Simulation summary

crystal, symmetry, case, method, net magnetic moment [μB per atom]
Cr2 Mo1 N4 W1, Pmm2, +1.5% (001) biaxial strain, r²SCAN, 0.5
MnFePt, I4mm, -, GGA-PBE, 0.0
Cl3 Cr1 Cs1, P6_3/mmc, -, LDA, 0.8
Ca1 Mn4 O7, C2/c, -, r²SCAN, 1.3